Calculations on vacant O site near the boundary between non-crystalline Al2O3 and non-crystalline InGaZnO4 (6.6 Å from interface 2 on the amorphous InGaZnO4 side) with HISS (remark: one site in one model; the glass itself may hold the carrier; includes a wider rearrangement of the stack; a lower structure may be missing; the same calculation in HSE06 missed its lab check) yield a Fermi level above the amorphous InGaZnO4 VBM at which charge states +2 and 0 have equal formation energy of 3.01 eV.
Calculations on an O vacancy with added S near the interface of amorphous SiO2 on amorphous InGaZnO4 (model 2) (0.4 Å into the amorphous SiO2 from interface 1) with r2SCAN (remark: one site in one model; includes a wider rearrangement of the stack; the same calculation in HSE06 missed its lab check) yield a Fermi level above the amorphous InGaZnO4 VBM at which charge states +2 and 0 have equal formation energy of 0.24 eV.